Simulation summary

formula  symmetry  case  method  remark  result
Mg2B24C  #118  (001) surface plane, outermost layer Mg, subsurface 2 B and, on the other side, outermost layer 2 B, subsurface 10 B  r2SCAN meta-GGA  -  mean surface excess energy per unit area 3.22 J m-2; average of the principal surface stresses (mean of both faces, tension positive) 1.6 N/m
MnVSbO6  #60  (010) surface plane, outermost layer 2 O, subsurface Mn  r²SCAN+U  -  magnetic moment within the atomic spheres of the uppermost Mn atoms 4.06 μB
rutile (titania)  -  Fe replacing Ti  r²SCAN with HSE06 band edges  further charges may be stable  transition level ε(4+/+) measured from the VBM 0.02 eV; transition level ε(4+/+) measured down from the CBM 3.36 eV; transition level ε(+/0) measured from the VBM 0.98 eV; transition level ε(+/0) measured down from the CBM 2.41 eV; transition level ε(0/-) measured from the VBM 1.12 eV; transition level ε(0/-) measured down from the CBM 2.27 eV
Ce5C6Br3  #12  (20-1) surface plane, outermost layer Br, subsurface Br  r2SCAN meta-GGA  -  work function 4.31 eV
La3AgSiS7  #173  Zr replacing La  r²SCAN with HSE06 band edges  further charges may be stable  unpaired electron count at charge +1 0.00; unpaired electron count at charge 0 1
silicon nitride  -  migration of the C interstitial, β-phase, q = -2  RPA+ on HSE06's orbitals  this method missed its lab check  migration barrier along [0 0 1] 1.68 eV
alpha-quartz silicon dioxide  #154  C replacing O paired with S replacing O  HSE06 hybrid DFT  C_O–S_O(-2) has rearranged away from the named sites  binding energy for Fermi energy at the conduction band edge (positive means attraction) 1.49 eV
RbGdSe2  R-3m  (0001) surface, ending in half a plane of Rb over Se  r²SCAN+rVV10  -  E_surf 0.57 J m-2
chalcopyrite zinc tin phosphide  -  antisite P on the Zn sublattice, growth conditions giving the lowest defect formation energy  r²SCAN with HSE06 band edges  -  formation energy in the +3 charge state with the Fermi level at the valence band maximum 0.55 eV; formation energy in the +2 charge state with the Fermi level at the valence band maximum 0.78 eV; formation energy in the +1 charge state with the Fermi level at the valence band maximum 1.32 eV; formation energy in the 0 charge state with the Fermi level at the valence band maximum 2.32 eV; formation energy in the -1 charge state with the Fermi level at the valence band maximum 3.66 eV
Li4Al3Ge3O12I  P-43n  Al and Ge on each other's sites, charge: 0  r2SCAN meta-GGA  -  E_f (close antisite pair) 0.76 eV
Cd4TeSe3  #160  Se self-interstitial, growth conditions giving the lowest defect formation energy  r²SCAN+rVV10 with HSE06 band edges  further charges may be stable  defect formation energy with E_F halfway between the VBM and CBM 1.82 eV
C10H12FeN6O2PdS4  P-1  (011) surface, ending in C over H  r²SCAN+rVV10  -  E_surf 0.22 J m-2